DFT results

We ran DFT (r2SCAN) on EuGe2-type strontium digermanide and found that its heat of formation is -0.57 eV per atom.
We ran r²SCAN+rVV10 on rhombohedral SrMgSbBr [No. 166] and found that its heat of formation is -1.47 eV per atom.
We ran r²SCAN+rVV10 on MgSn3Si2Te8 [R-3m] and found that its heat of formation is -0.17 eV per atom.
When rhombohedral Mn<sub>3</sub>PdGe<sub>4</sub> [No. 146] is calculated with DFT (r2SCAN), the heat of formation is -0.11 eV per atom.
When Th3Pt5 [P-62m] is calculated with DFT (r2SCAN), the heat of formation is -1.32 eV per atom.
We ran r²SCAN+rVV10 on orthorhombic BiIrSe [No. 31] and found that its heat of formation is -0.29 eV per atom.
We ran DFT-PBEsol on monoclinic MgTi<sub>2</sub>B<sub>6</sub> [No. 12] and found that its heat of formation is -0.76 eV per atom.
We ran DFT (r2SCAN) on tetragonal TiTa<sub>2</sub>C<sub>3</sub> [No. 139] and found that its heat of formation is -0.84 eV per atom.